Within HSE, a neutral missing Al atom (VAl) in cesium aluminum chloride (CsAlCl4) in Pnma, no. 62 (supercell of 24 atoms) is found to have a cell spin magnetic moment of 1 Bohr magnetons and a max. atomic spin moment ms of 0.443 Bohr magnetons. A neutral Fe antisite on the Sn site (FeSn) in TaMnFeSn in F-43m, no. 216 (supercell of 32 atoms) was studied in GGA-PBEsol (remark: doubtful: the moment doesn't fit the electron count, so bands are partly filled on this k-mesh), where its cell spin magnetic moment equals 4.222 Bohr magnetons and its max. atomic spin moment ms equals 2.813 Bohr magnetons. Within r²SCAN, Bi substituting for Se (BiSe) (site 4 of 4) in MgZn2Se2Te in P3m1, no. 156 (substitution level 1/12) (remark: doubtful: the moment doesn't fit the electron count, so bands are partly filled on this k-mesh) is found to have a cell spin magnetic moment of 0.750 Bohr magnetons and a max. atomic spin moment ms of 0.174 Bohr magnetons. Within HSEsol, a neutral missing Mn atom (VMn) (7-fold site) in manganese(II) selenide (MnSe) in R-3m, no. 166 (supercell of 24 atoms) (remark: not the ground state) is found to have a cell spin magnetic moment of 53 Bohr magnetons and a max. atomic spin moment ms of 4.510 Bohr magnetons. Within GGA-PBEsol, V substituting for Sn in PdSnF6 in R-3 (1 in 4) (remark: doubtful: the cells may be in different spin or electronic states, so their differences needn't come from the stated change) is found to have a cell spin magnetic moment of 3 Bohr magnetons. Mn substituting for V in V2AlF9 in P-3m1 (1 in 6) was studied in r²SCAN, where its cell spin magnetic moment equals 14 Bohr magnetons and its max. atomic spin moment ms equals 4.207 Bohr magnetons. Within GGA-PBEsol, Ga substituting for Cd (GaCd) (site 2 of 4) in Cd4Zn2S3Te3 in P3m1, no. 156 (substitution level 1/12) (remark: doubtful: the moment doesn't fit the electron count, so bands are partly filled on this k-mesh) is found to have a cell spin magnetic moment of 0.634 Bohr magnetons and a max. atomic spin moment ms of 0.133 Bohr magnetons. Within r²SCAN, a neutral Ti antisite on the vanadium site (Ti_V) in TiVO3 in R32, no. 155 (supercell of 40 atoms) is found to have a cell spin magnetic moment of 1 Bohr magnetons and a max. atomic spin moment ms of 1.873 Bohr magnetons. Within SCAN+rVV10, Sb substituting for C (SbC) in AcCN2F in P2_1/m, no. 11 (substitution level 1/6) is found to have a cell spin magnetic moment of 1 Bohr magnetons and a max. atomic spin moment ms of 0.281 Bohr magnetons. Within WC, Cl substituting for Te (ClTe) in Li8N2Te in I4_1md, no. 109 (substitution level 1/4) (remark: doubtful: the moment doesn't fit the electron count, so bands are partly filled on this k-mesh) is found to have a cell spin magnetic moment of 0.889 Bohr magnetons and a max. atomic spin moment ms of 0.128 Bohr magnetons. Within r²SCAN, a neutral missing Cd atom (VCd) (site 1 of 8) in Cd8S3Se5 in P3m1, no. 156 (supercell of 48 atoms) (remark: doubtful: the moment doesn't fit the electron count, so bands are partly filled on this k-mesh) is found to have a cell spin magnetic moment of 1.167 Bohr magnetons and a max. atomic spin moment ms of 0.215 Bohr magnetons. Within PBEsol+U, Zn substituting for Al (6-fold site) in MgGaAlO4 in Cm (1 in 8) is found to have a cell spin magnetic moment of 1.001 Bohr magnetons and a max. atomic spin moment ms of 0.213 Bohr magnetons. P substituting for O (PO) (site 3 of 4) in Be2La2O5 in C2/c, no. 15 (substitution level 1/20) was studied in GGA-PBEsol, where its cell spin magnetic moment equals 1 Bohr magnetons and its max. atomic spin moment ms equals 0.301 Bohr magnetons. Within GGA-PBEsol, Er substituting for Ca (6-fold site) in Ca5Ir3O12 in P-62m (1 in 10) (remark: doubtful) is found to have a cell spin magnetic moment of 2.603 Bohr magnetons. Ta substituting for Mg (TaMg) in chalcopyrite magnesium silicon diphosphide (substitution level 1/10) was studied in vdW-DF-cx, where its cell spin magnetic moment equals 1.073 Bohr magnetons and its max. atomic spin moment ms equals 0.601 Bohr magnetons. Within r2SCANh, a neutral missing S atom (VS) (site 2 of 3) in Mo3S3Se2Te in P3m1, no. 156 (supercell of 36 atoms) (remark: doubtful: the moment doesn't fit the electron count, so bands are partly filled on this k-mesh) is found to have a cell spin magnetic moment of 1 Bohr magnetons and a max. atomic spin moment ms of 0.373 Bohr magnetons.